{"formula": "tetragonal Hf2ZrTiO8", "sg": "No. 115", "case": "1:1 superlattice", "xc": "GGA-PBEsol", "remark": "doubtful", "directional harmonic mean hole mass ⟨1/m_h*⟩⁻¹ [m_e]": 1.581}
{"formula": "trigonal MoWSSe3", "sg": "No. 156", "case": "2:2 superlattice", "xc": "PBE+D3(BJ)", "directional harmonic mean hole mass ⟨1/m_h*⟩⁻¹ [m_e]": 0.889}
{"formula": "GaAlAsP", "sg": "Pm", "case": "1 + 1 superlattice", "xc": "GGA-PBE", "directional harmonic mean hole mass ⟨1/m_h*⟩⁻¹ [m_e]": 0.245}
{"formula": "cubic perovskite lanthanum gallate", "xc": "r²SCAN", "remark": "doubtful", "directional harmonic mean hole mass ⟨1/m_h*⟩⁻¹ [m_e]": 0.915}
{"formula": "trigonal AlGaAs2", "sg": "No. 156", "case": "2:2 superlattice", "xc": "PBE+D3", "directional harmonic mean hole mass ⟨1/m_h*⟩⁻¹ [m_e]": 0.180}
{"formula": "trigonal CdZn3Se2Te2", "sg": "No. 156", "xc": "r²SCAN", "directional harmonic mean hole mass ⟨1/m_h*⟩⁻¹ [m_e]": 0.301}
{"formula": "orthorhombic Sc2TaNbO8", "sg": "No. 65", "case": "1:1 superlattice", "xc": "r²SCAN", "directional harmonic mean hole mass ⟨1/m_h*⟩⁻¹ [m_e]": 2.058}
{"formula": "orthorhombic InGaAsP", "sg": "No. 25", "xc": "GGA-PBE", "directional harmonic mean hole mass ⟨1/m_h*⟩⁻¹ [m_e]": 0.069}
{"formula": "hexagonal Cs2V2I3Br3", "sg": "No. 187", "case": "1:1 superlattice", "xc": "r²SCAN", "remark": "doubtful", "directional harmonic mean hole mass ⟨1/m_h*⟩⁻¹ [m_e]": 3.644}
{"formula": "trigonal MgHgTe2", "sg": "No. 156", "xc": "GGA-PBEsol", "remark": "doubtful: the gap is so narrow that the bands may be inverted", "directional harmonic mean hole mass ⟨1/m_h*⟩⁻¹ [m_e]": 0.109}
{"formula": "rhombohedral NaLiTaNbO6", "sg": "No. 146", "case": "2:2 superlattice", "xc": "GGA-PBE", "directional harmonic mean hole mass ⟨1/m_h*⟩⁻¹ [m_e]": 2.472}
{"formula": "tetragonal AlGaN2", "sg": "No. 115", "case": "2:2 superlattice", "xc": "PBEsol+D3(BJ)", "directional harmonic mean hole mass ⟨1/m_h*⟩⁻¹ [m_e]": 0.547}